First-principles data

Q: What does HSE06 give for Ge on Si's site next to Sn on Si's site in α-quartz SiO2 (P3221) (charge -1, spin 1/2, about C1 symmetry, nucleus: O with 1 Ge at 1.71 Å and 1 Sn at 2.08 Å, 2.08 Å from the atom with the most spin) (remark: a lower, rearranged state exists)?
A: The isotropic ¹⁷O hyperfine constant A_iso is -118 MHz, the anisotropic ¹⁷O hyperfine coupling constant b (A∥ = a + 2b) is -39.5 MHz, the site spin magnetisation (Voronoi-cell integration) is 0.234 electrons, the integrated s spin density inside the atomic PAW sphere is 0.014 electrons and the p-projected spin magnetization within the atom's PAW sphere is 0.193 electrons.

Task: estimate the r²SCAN on HSE06 geometries result for the Li_i–Sr_Hf pair in m-HfO2 (charge 0, spin 1/2, about C1 symmetry, nucleus: O with 1 Li at 2.01 Å, 2 Hf at 2.02 to 2.10 Å, 1 O at 2.11 Å and 1 Sr at 2.46 Å, 2.11 Å from the atom with the most spin) (remark: this charge is never the stable one; in a test radical the isotropic part was over 25% off the all-electron value).
Answer: isotropic ¹⁷O hyperfine constant A_iso -77.6 MHz and anisotropic ¹⁷O hyperfine coupling constant b (A∥ = a + 2b) -69.4 MHz

Task: estimate the HSE06 result for the Zn_Al–Hf_Al pair in α-Al2O3 (charge +1, spin 1/2, about C1 symmetry, nucleus: O with 3 Al at 1.88 to 1.99 Å and 1 Zn at 1.95 Å, with the most spin) (remark: HSE06, which gave the structure, may spread the hole too far).
Answer: isotropic ¹⁷O hyperfine constant A_iso -30.4 MHz, anisotropic ¹⁷O hyperfine coupling constant b (A∥ = a + 2b) -65.7 MHz, ¹⁷O CQ -8.47 MHz, asymmetry of the EFG tensor 0.34, site spin magnetisation (Voronoi-cell integration) 0.395 electrons and integrated s spin density inside the atomic PAW sphere 0.007 electrons

Q: What does DD-PBE0 on HSE06 geometries give for Pt_Ti in rutile (TiO2) (charge +2, spin 1, about C1 symmetry, nucleus: O with 3 Ti at 1.96 to 1.97 Å, 2.76 Å from the atom with the most spin, mean of 3 alike)?
A: The isotropic ¹⁷O hyperfine constant A_iso is -2.22 MHz, the anisotropic ¹⁷O hyperfine coupling constant b (A∥ = a + 2b) is -1.60 MHz, the ¹⁷O CQ is 1.55 MHz and the site spin magnetisation (Voronoi-cell integration) is 0.025 electrons.

Task: estimate the PBEsol on HSE06 geometries result for N on O's site next to interstitial Ga in beta-Ga2O3 (C2/m) (charge +1, spin 1/2, on the O site with 3 Ga at a mean 1.87 Å, about Cs symmetry, nucleus: O with 4 Ga at 1.89 to 2.18 Å, 3.06 Å from the atom with the most spin) (remark: this charge is never the stable one).
Answer: isotropic ¹⁷O hyperfine constant A_iso -66.3 MHz, anisotropic ¹⁷O hyperfine coupling constant b (A∥ = a + 2b) -7.16 MHz, ¹⁷O CQ -2.32 MHz and site spin magnetisation (Voronoi-cell integration) 0.054 electrons

Q: What does r²SCAN on HSE06 geometries give for As on Ge's site in rutile GeO2 (P42/mnm) (charge 0, spin 1/2, about D2h symmetry, nucleus: O with 3 Ge at 1.88 to 1.89 Å, 4.35 Å from the atom with the most spin, mean of 2 alike) (remark: this charge is never the stable one; in a test radical the isotropic part was over 25% off the all-electron value)?
A: The isotropic ¹⁷O hyperfine constant A_iso is -20.6 MHz and the anisotropic ¹⁷O hyperfine coupling constant b (A∥ = a + 2b) is -1.90 MHz.

Task: estimate the DD-PBE0 on HSE06 geometries result for Si on Y's site next to a vacancy of O in cubic Y2O3 (Ia-3) (charge +2, spin 1/2, on the Y site with 6 O at a mean 2.28 Å, about C1 symmetry, nucleus: O with 1 Si at 1.68 Å and 3 Y at 2.46 to 2.76 Å, 2.46 Å from the atom with the most spin).
Answer: isotropic ¹⁷O hyperfine constant A_iso -13.6 MHz, anisotropic ¹⁷O hyperfine coupling constant b (A∥ = a + 2b) -2.37 MHz, ¹⁷O CQ -3.99 MHz and site spin magnetisation (Voronoi-cell integration) 0.045 electrons

Q: What does HSE06 give for the H_i–Ca_Zr pair in m-ZrO2 (charge 0, spin 1/2, about C1 symmetry, nucleus: O with 3 Zr at 2.11 to 2.17 Å and 1 O at 2.30 Å, 2.3 Å from the atom with the most spin) (remark: this charge is never the stable one)?
A: The isotropic ¹⁷O hyperfine constant A_iso is -53.7 MHz, the anisotropic ¹⁷O hyperfine coupling constant b (A∥ = a + 2b) is -51.5 MHz, the ¹⁷O CQ is -4.95 MHz, the asymmetry of the EFG tensor is 0.25, the site spin magnetisation (Voronoi-cell integration) is 0.317 electrons and the integrated s spin density inside the atomic PAW sphere is 0.009 electrons.

Task: estimate the DD-PBE0 on HSE06 geometries result for La_Zr in zircon (ZrSiO4) (charge +1, spin 1, about C1 symmetry, nucleus: O with 1 Si at 1.66 Å and 2 Zr at 2.20 to 2.30 Å, 2.26 Å from the atom with the most spin) (remark: the defect's images may have set the spin's place).
Answer: isotropic ¹⁷O hyperfine constant A_iso -27.1 MHz, anisotropic ¹⁷O hyperfine coupling constant b (A∥ = a + 2b) -28.7 MHz and site spin magnetisation (Voronoi-cell integration) 0.344 electrons

Task: estimate the r²SCAN on HSE06 geometries result for the S_O–N_O pair in wurtzite ZnO (P6_3mc, #186) (charge 0, spin 1/2, about Cs symmetry, nucleus: O with 4 Zn at 1.96 to 1.98 Å, 6.26 Å from the atom with the most spin, mean of 2 alike) (remark: in a test radical the isotropic part was over 25% off the all-electron value).
Answer: isotropic ¹⁷O hyperfine constant A_iso -2.53 MHz and anisotropic ¹⁷O hyperfine coupling constant b (A∥ = a + 2b) -1.61 MHz

Q: What does HSE06 give for the Zn_Sn–Al_Sn pair in cassiterite (SnO2) (charge -2, spin 1/2, about Cs symmetry, nucleus: O with 1 Al at 1.96 Å and 2 Sn at 2.05 to 2.06 Å, 2.69 Å from the atom with the most spin, mean of 2 alike)?
A: The isotropic ¹⁷O hyperfine constant A_iso is -3.39 MHz, the anisotropic ¹⁷O hyperfine coupling constant b (A∥ = a + 2b) is -3.99 MHz, the ¹⁷O CQ is 5.81 MHz, the asymmetry of the EFG tensor is 0.40, the site spin magnetisation (Voronoi-cell integration) is 0.020 electrons and the integrated s spin density inside the atomic PAW sphere is 0.001 electrons.

Q: What does r²SCAN on HSE06 geometries give for Li_Mg in cubic MgO (Fm-3m, #225) (charge 0, spin 1/2, about C4v symmetry, nucleus: O with 6 Mg at 2.08 to 2.14 Å, 2.94 Å from the atom with the most spin, mean of 4 alike) (remark: HSE06, which gave the structure, may spread the hole too far; in a test radical the isotropic part was over 25% off the all-electron value)?
A: The isotropic ¹⁷O hyperfine constant A_iso is -3.91 MHz and the anisotropic ¹⁷O hyperfine coupling constant b (A∥ = a + 2b) is -6.26 MHz.

Task: estimate the DD-PBE0 on HSE06 geometries result for the W_Hf–F_O pair in ordered Hf0.5Zr0.5O2 (Pc, #7) (polar orthorhombic phase, Hf and Zr in alternate (001) planes, charge -1, spin 1, on the O site with 2 Hf and 1 Zr at a mean 2.11 Å, about C1 symmetry, nucleus: O with 2 Zr at 2.13 to 2.25 Å, 1 W at 2.15 Å and 1 Hf at 2.21 Å, 2.15 Å from the atom with the most spin).
Answer: isotropic ¹⁷O hyperfine constant A_iso -2.89 MHz, anisotropic ¹⁷O hyperfine coupling constant b (A∥ = a + 2b) 2.50 MHz, ¹⁷O CQ 1.37 MHz and site spin magnetisation (Voronoi-cell integration) 0.086 electrons